Simulation summary

transition-state theory on r²SCAN+rVV10 run on non-crystalline SiO2 with 4.1 surface OH groups per square nanometer, reaction O-H* + Mo(NtBu)2(NMe2)2 → O-Mo(NtBu)2(NMe2)* + HNMe2 (Mo(NtBu)2(NMe2)2 = bis(tert-butylimido)bis(dimethylamido)molybdenum) at a full inhibitor layer of bis(dimethylamino)dimethylsilane (bound by SiMe2(NMe2)2 + H* → SiC4H12N* + C2H7N; 2.1 per nm²), less one molecule per cell,, surface cell area 1.45 nm², p = 10 Pa (remark: not checked against measurements; from a constrained structure, not a true saddle; one patch of a glass that a learned potential made; the reference layer relaxed to a lower form; the slab has a lower form; with estimated vibrations) finished: Arrhenius parameter Ea for the rate constant from the adsorbed state at 250 °C = 0.35 eV, log10(A / s⁻¹) for the reaction from the adsorbed state at 250 °C = 7.8, log10 of the rate constant from the adsorbed state in s⁻¹ at 250 °C = 4.4, decadic logarithm of the reverse reaction rate constant, k in s⁻¹, at 250 °C = 4.8, log10 of the reaction probability per surface collision at 250 °C = -7.8
transition-state theory on rev-vdW-DF2//r²SCAN+rVV10 run on amorphous Si3N4 with 4.3 NH2 and 4.3 NH per nm², reaction N-H* + MoF6 → N-MoF5* + HF at a full inhibitor layer of acetic acid (bound by AcOH + NH2* → C2H3O2* + NH3; 4.3 per nm²), less one molecule per cell,, 1.16 nm² cell, gas at 10 Pa (remark: not checked against measurements; its edge-sharing tetrahedra may be unusually reactive; one patch of a glass that a learned potential made; the slab has a lower form; with estimated vibrations) finished: Arrhenius parameter Ea for the rate constant from the adsorbed state at 400 °C = 1.16 eV, log10 of the rate constant from the adsorbed state in s⁻¹ at 400 °C = 4.6, decadic logarithm of the reverse reaction rate constant, k in s⁻¹, at 400 °C = 2.7, EA (Arrhenius) for volatile product desorption at 400 °C = 0.34 eV, base-10 logarithm of the product desorption rate constant in s⁻¹ at 400 °C = 13.0, log10 of the reaction probability per surface collision at 400 °C = -8.9
transition-state theory on optB88-vdW//r²SCAN+rVV10 run on Ru(0001) surface covered by a quarter monolayer of oxygen on hcp sites in a (2×2) pattern, reaction Hf(NMe2)4 → C8H23HfN4* + H* (by C-H scission, on the surface's metal atoms; Hf(NMe2)4 = tetrakis(dimethylamido)hafnium), surface cell area 1.01 nm², p = 10 Pa (remark: r2SCAN+rVV10 missed its lab check on sticking probabilities; crowded by its periodic images; with estimated vibrations) finished: Arrhenius parameter Ea for the rate constant from the adsorbed state at 250 °C = 0.67 eV, log10 of the rate constant from the adsorbed state in s⁻¹ at 250 °C = 8.0, decadic logarithm of the reverse reaction rate constant, k in s⁻¹, at 250 °C = 12.8, log10 of the reaction probability per surface collision at 250 °C = 0.0
transition-state theory on rev-vdW-DF2//r²SCAN+rVV10 run on non-crystalline Al2O3 with 7.2 surface OH groups per square nanometer, reaction Mo(cht)(CO)3 → Mo(cht)(CO)2* + CO (Mo(cht)(CO)3 = tricarbonyl(cycloheptatriene)molybdenum) at a full inhibitor layer of (dimethylamino)trimethylsilane (bound by SiMe3(NMe2) + H* → SiC3H9* + C2H7N; 2.7 per nm²), surface cell area 1.11 nm², p = 10 Pa (remark: not checked against measurements; a spectator ligand has slipped on or left its metal; one patch of a glass that a learned potential made; the slab has a lower form; with estimated vibrations) finished: Arrhenius parameter Ea for the rate constant from the adsorbed state at 250 °C = 2.52 eV, log10 of the rate constant from the adsorbed state in s⁻¹ at 250 °C = -12.4, decadic logarithm of the reverse reaction rate constant, k in s⁻¹, at 250 °C = 8.0, log10 of the reaction probability per surface collision at 250 °C = -24.6
transition-state theory on ωB97M-V//r²SCAN+rVV10 run on (-111) facet of monoclinic HfO2 bearing 2.3 terminal and 2.3 bridging hydroxyl (OH) groups per square nanometer, reaction O-H* + MoO2Cl2 → O-MoO2Cl* + HCl, surface cell area 1.31 nm², p = 10 Pa (remark: r2SCAN+rVV10 missed its lab check on sticking probabilities; a lower path may exist; with estimated vibrations) finished: Arrhenius parameter Ea for the rate constant from the adsorbed state at 250 °C = 0.75 eV, log10 of the rate constant from the adsorbed state in s⁻¹ at 250 °C = 7.0, decadic logarithm of the reverse reaction rate constant, k in s⁻¹, at 250 °C = 8.2, log10 of the reaction probability per surface collision at 250 °C = 0.0
transition-state theory on optB88-vdW//r²SCAN+rVV10 run on clean TiN(100) surface, reaction [C5H7O2]* + Ru(PhEt)(Et-chd) → [C5H7O2]Ru(PhEt)* + Et-chd (Ru(PhEt)(Et-chd) = (1-ethyl-1,4-cyclohexadiene)(ethylbenzene)ruthenium) at a full inhibitor layer of acetylacetone (enol) (bound by Hacac → C5H7O2* + ½ H2; 3.4 per nm²), surface cell area 1.78 nm², p = 10 Pa (remark: not checked against measurements; from a constrained structure, not a true saddle; with estimated vibrations) finished: Arrhenius parameter Ea for the rate constant from the adsorbed state at 250 °C = 5.18 eV, log10 of the rate constant from the adsorbed state in s⁻¹ at 250 °C = -36.0, log10 of the reaction probability per surface collision at 250 °C = -47.7
transition-state theory on optB88-vdW//r²SCAN+rVV10 run on clean W(110), reaction Ta(NMe2)5 → Ta(NMe2)4* + NMe2* (Ta(NMe2)5 = pentakis(dimethylamido)tantalum) at a full inhibitor layer of bis(dimethylamino)dimethylsilane (bound by SiMe2(NMe2)2 → SiC4H12N* + C2H6N*; 1.3 per nm²), surface cell area 1.48 nm², p = 10 Pa (remark: not checked against measurements; the inhibitors move aside, over an unknown barrier; with estimated vibrations) finished: Arrhenius parameter Ea for the rate constant from the adsorbed state at 250 °C = 3.19 eV, log10 of the rate constant from the adsorbed state in s⁻¹ at 250 °C = -21.1, log10 of the reaction probability per surface collision at 250 °C = -33.1